Simulation summary

BaLaCuTiO$_{6}$ in Pmma was studied in DFT (r2SCAN), where its net spin moment equals 0.00 μB per atom.

Ba$_{2}$MgAg in Amm2 was studied in DFT (r2SCAN), where its net spin moment equals 0.03 μB per atom.